First-principles data

Task: estimate the PET-OMat-S (machine-learned potential) result for Hf₃Fe₄Al (R3̄m).
Answer: polycrystalline shear modulus in the Voigt-Reuss-Hill approximation 86.51 GPa, isotropic Young's modulus in the Voigt–Reuss–Hill (VRH) scheme 221.6 GPa, single-crystal elastic constant C11 279.6 GPa, single-crystal elastic constant C12 107.5 GPa, single-crystal elastic constant C13 120.4 GPa and single-crystal elastic constant C33 261.6 GPa

Q: What does SevenNet-0 (machine-learned potential) give for YAl₂Ga₆ (P6/mmm)?
A: The polycrystalline shear modulus in the Voigt-Reuss-Hill approximation is 7.86 GPa, the isotropic Young's modulus in the Voigt–Reuss–Hill (VRH) scheme is 22.62 GPa, the single-crystal elastic constant C11 is 77.48 GPa, the single-crystal elastic constant C12 is 67.80 GPa, the single-crystal elastic constant C13 is 47.42 GPa and the single-crystal elastic constant C33 is 72.58 GPa.

Q: What does MACE-MPA-0 (machine-learned potential) give for Li3WO3H3 (R3)?
A: The polycrystalline shear modulus in the Voigt-Reuss-Hill approximation is 20.65 GPa, the isotropic Young's modulus in the Voigt–Reuss–Hill (VRH) scheme is 54.61 GPa, the single-crystal elastic constant C11 is 108.2 GPa, the single-crystal elastic constant C12 is 38.78 GPa, the single-crystal elastic constant C13 is 24.13 GPa and the single-crystal elastic constant C33 is 79.37 GPa.

Task: estimate the PET-MAD-S 1.6 (machine-learned potential) result for RhCu₇ (Fm3̄m).
Answer: polycrystalline shear modulus in the Voigt-Reuss-Hill approximation 61.38 GPa, isotropic Young's modulus in the Voigt–Reuss–Hill (VRH) scheme 162.2 GPa, single-crystal elastic constant C11 195.3 GPa, single-crystal elastic constant C12 128.8 GPa, single-crystal elastic constant C44 92.45 GPa and Poisson's ratio from the Hill-averaged bulk and shear moduli 0.321

Q: What does HISS give for Mo₃Mg (Pm3̄n) (with the lattice vectors of Mo₃Zn) (remark: doubtful: the k-mesh, or the interpolation on it, may be too coarse)?
A: The polycrystalline shear modulus in the Voigt-Reuss-Hill approximation is 75.27 GPa, the isotropic Young's modulus in the Voigt–Reuss–Hill (VRH) scheme is 206.3 GPa and the single-crystal elastic constant C44 is 42.25 GPa.

Task: estimate the rVV10 result for C₆H₆Br₂N₂O (P1̄).
Answer: polycrystalline shear modulus in the Voigt-Reuss-Hill approximation 7.22 GPa, isotropic Young's modulus in the Voigt–Reuss–Hill (VRH) scheme 19.04 GPa and Poisson's ratio from the Hill-averaged bulk and shear moduli 0.318

Task: estimate the SevenNet-0 (machine-learned potential) result for NbMn₈Co₃ (P3m1).
Answer: polycrystalline shear modulus in the Voigt-Reuss-Hill approximation 45.71 GPa, isotropic Young's modulus in the Voigt–Reuss–Hill (VRH) scheme 124.9 GPa, single-crystal elastic constant C11 235.4 GPa, single-crystal elastic constant C12 113.1 GPa, single-crystal elastic constant C13 109.4 GPa and single-crystal elastic constant C33 266.8 GPa

Q: What does DFT-r2SCAN give for Sr₂ZrPbO₆ (C2/m)?
A: The polycrystalline shear modulus in the Voigt-Reuss-Hill approximation is 68.82 GPa, the isotropic Young's modulus in the Voigt–Reuss–Hill (VRH) scheme is 178.3 GPa, the Poisson's ratio from the Hill-averaged bulk and shear moduli is 0.296, the vL (polycrystal) is 5.990 km/s and the transverse wave speed cT in a polycrystalline solid is 3.226 km/s.

Q: What does SevenNet-0+D3(BJ) (machine-learned potential) give for lithium metastannate (Cmc2₁)?
A: The polycrystalline shear modulus in the Voigt-Reuss-Hill approximation is 27.58 GPa, the isotropic Young's modulus in the Voigt–Reuss–Hill (VRH) scheme is 72.48 GPa, the Poisson's ratio from the Hill-averaged bulk and shear moduli is 0.314, the vL (polycrystal) is 4.942 km/s, the transverse wave speed cT in a polycrystalline solid is 2.573 km/s and the Debye temperature ΘD from the average sound velocity is 374.4 K.

Q: What does PET-MAD-S 1.6 (machine-learned potential) give for Pd₅ZnBi (P4/mmm)?
A: The polycrystalline shear modulus in the Voigt-Reuss-Hill approximation is 40.48 GPa, the isotropic Young's modulus in the Voigt–Reuss–Hill (VRH) scheme is 109.8 GPa, the single-crystal elastic constant C11 is 162.7 GPa, the single-crystal elastic constant C12 is 93.53 GPa, the single-crystal elastic constant C13 is 116.8 GPa and the single-crystal elastic constant C33 is 166.0 GPa.

Task: estimate the rVV10 result for Sb₄TeSe₃Cl₄ (P3m1).
Answer: polycrystalline shear modulus in the Voigt-Reuss-Hill approximation 13.80 GPa, isotropic Young's modulus in the Voigt–Reuss–Hill (VRH) scheme 35.39 GPa, single-crystal elastic constant C11 59.19 GPa, single-crystal elastic constant C12 18.37 GPa and single-crystal elastic constant C13 17.42 GPa

Q: What does SevenNet-0 (machine-learned potential) give for Sc2Ir3PdSi4 (P-4m2)?
A: The polycrystalline shear modulus in the Voigt-Reuss-Hill approximation is 14.19 GPa, the isotropic Young's modulus in the Voigt–Reuss–Hill (VRH) scheme is 41.41 GPa, the single-crystal elastic constant C11 is 168.5 GPa, the single-crystal elastic constant C12 is 161.4 GPa, the single-crystal elastic constant C13 is 163.9 GPa and the single-crystal elastic constant C33 is 238.5 GPa.